Calculated properties

Crystal	Space group	Functional	Remark	G/A (ballistic) across (111) [×10¹⁵ S/m²]	Orientation-averaged ballistic conductance per unit area [×10¹⁵ S/m²]
ReCoB	Pnma, #62	DFT-HSE06	not checked against measurements; the lattice has imaginary phonons at 295 K in one or more functionals; this method has a lower state, which isn't used	0.570	0.497